Computed values

We ran DFT-r2SCAN on Ba4Fe2Se4I5 in I4/m, no. 87 and found that its ρ_calc is 5.08 g/cm3, its E_hull (compound itself excluded from the hull) is -29 meV per atom and its cohesion energy is 3.95 eV per atom.
When KIn5S8 in C2/m, no. 12 is calculated with r2SCAN+rVV10, the bulk modulus K is 48 GPa.
We ran r2SCANh on scheelite-type calcium molybdate in I4_1/a, no. 88 and found that its net magnetization is 0.00 μB per atom.
We ran DFT-r2SCAN on NbV2C in C2/m, no. 12 and found that its transport spin polarization (negative if minority spins dominate) is 0.00 %, its smallest principal plasma frequency is 3.33 eV, its maximum plasma frequency over all directions is 4.25 eV, its ρ × λ is 12.3 10⁻¹⁶ Ω m², its best-axis resistivity scaling figure of merit ρ0 × λ is 9.9 10⁻¹⁶ Ω m² and its ρ0λ along the worst transport axis is 16.2 10⁻¹⁶ Ω m².